Simulation summary

| Crystal | Space group | System | Functional | Remark | Result |
|---|---|---|---|---|---|
| Tb2O2Te (terbium oxytelluride) | No. 139 | - | HSE06 | - | a-axis electrical conductivity per relaxation time σ/τ of the undoped material at 900 K 0.00063 ×10¹⁸ per Ω m s; c-axis electrical conductivity per relaxation time σ/τ of the undoped material at 900 K 2.1e-05 ×10¹⁸ per Ω m s |
| VO(PO4) | P4/n | - | r²SCAN+rVV10 | without LO-TO splitting | ω_max(Γ) 1166 cm^-1 |
| Ga4AlSb5 | R3m | holes | r²SCAN+SOC | The undoped crystal's own electrons and holes change the coefficient by 10 μV/K or more up to 10¹⁸ per cm³ at 600 K and up to 10¹⁹ at 900 K, and the second set's often at heavier doping and lower temperature too. Those values, of which some even have their sign reversed, hang on the gap, and on giving electrons and holes the same relaxation time. r2SCAN usually makes a gap too narrow. HSE06 gives these bands a gap of 0.76 eV | Seebeck coefficient S at T = 600 K and doping concentration 1e+18 cm⁻³ 434 μV/K; Seebeck coefficient S at T = 600 K and doping concentration 1e+19 cm⁻³ 289 μV/K; Seebeck coefficient S at T = 600 K and doping concentration 1e+20 cm⁻³ 121 μV/K |
| niobium trisulfide-I | - | electron transport | r²SCAN+SOC | The undoped crystal's own electrons and holes change the coefficient by 10 μV/K or more up to 10¹⁹ per cm³ at 600 K and up to 10²⁰ at 900 K, and the second set's often at heavier doping and lower temperature too. Those values hang on the gap, and on giving electrons and holes the same relaxation time. r2SCAN usually makes a gap too narrow. HSE06 gives these bands a gap of 1.09 eV | Seebeck coefficient S at room temperature and doping concentration 1e+18 cm⁻³ -508 μV/K; Seebeck coefficient S at room temperature and doping concentration 1e+19 cm⁻³ -312 μV/K; Seebeck coefficient S at room temperature and doping concentration 1e+20 cm⁻³ -138 μV/K; Seebeck coefficient S at room temperature and doping concentration 1e+21 cm⁻³ -42 μV/K |
| Ag1 O6 Sc1 Si2 | No. 15 | at 600 kelvin | r²SCAN | - | κL ∥ a (within one 100 nm grain) 1.6 W/(m K); lattice thermal conductivity κL of an individual 100 nm crystallite along the b axis 1.4 W/(m K); grain-interior phonon thermal conductivity parallel to c at 100 nm grain size 2.9 W/(m K) |
| As1 Au1 Sr2 | No. 225 | at 300 kelvin | r²SCAN+rVV10 | - | κL 1.4 W/(m K); isotopically pure lattice thermal conductivity 1.4 W/(m K); lattice thermal conductivity κL for 100 nm grains 1.1 W/(m K); phonon thermal diffusivity 0.92 mm²/s; constant-volume heat capacity 1.50 MJ/(m³ K); heat-capacity-weighted relative anharmonic linewidth (% of phonon frequency) 4.2 |
| Mg6 O8 Pd1 | No. 225 | - | r²SCAN | - | calculated Eg^dir 2.57 eV |
| Ca2 La2 Mg1 O12 Ti3 | No. 1 | - | r²SCAN | signs depend on the cell's orientation | piezoelectric coefficient d31 -2.0 pC/N; piezoelectric coefficient d32 0.2 pC/N; piezoelectric coefficient d33 2.9 pC/N; piezoelectric coefficient d34 3.6 pC/N; piezoelectric coefficient d35 9.1 pC/N; piezoelectric coefficient d36 0.5 pC/N |